First-principles data

- RhPt3(100) slab (space group I4/mmm, tetragonal), 5.8 Å slab: HSE06 (remark: doubtful: it includes the strain energy of another functional's geometry) surface energy 2.1 J/m2
- Ga2Al5N7 (space group C2/m), (100) surface, 9.1 Å film: HSE06 (remark: doubtful: the cells may differ in a second way, such as a distortion that only some of them made, so their differences needn't come from the stated change) surface energy 1.6 J/m2
- In3Ga2P4Sb(010) slab (space group Cm, monoclinic), 4.1 Å slab: HSE06 surface energy 0.5 J/m2
- Cs4CaF5(001) slab (space group I4/m, tetragonal), 4.5 Å slab: r2SCAN surface energy 0.2 J/m2
- LiBi3O4At2 (space group Amm2), (110) surface, 7.9 Å film: r2SCAN surface energy 0.5 J/m2
- KHS(11-20) slab (space group R3m, rhombohedral), 12.3 Å slab: MACE-MPA-0 (machine-learned potential) surface energy 0.2 J/m2
- trigonal Te(0001) slab (space group P3121, trigonal), 4.0 Å slab: SevenNet-l3i5 (machine-learned potential) surface energy 0.1 J/m2
- LaAuO(11-20) slab (space group R-3m, rhombohedral), 6.1 Å slab: r²SCAN+D3(BJ)-ATM surface energy 0.9 J/m2
- NiAuSn6(10-10) slab (space group R-3, rhombohedral), 5.5 Å slab: HSE06 (remark: doubtful: it includes the strain energy of another functional's geometry) surface energy 0.4 J/m2
- Ba2SrSb2(10-10) slab (space group P-3m1, trigonal), 9.9 Å slab: HSE06 (remark: doubtful: it includes the strain energy of another functional's geometry) surface energy 0.7 J/m2
- SrPuO4(11-20) slab (space group R-3m, rhombohedral), 3.9 Å slab: LDA+U (remark: doubtful: it includes the strain energy of another functional's geometry) surface energy 0.7 J/m2
- Cr4AuGaC2(11-20) slab (space group P-6m2, hexagonal), 5.7 Å slab: PBEsol surface energy 2.6 J/m2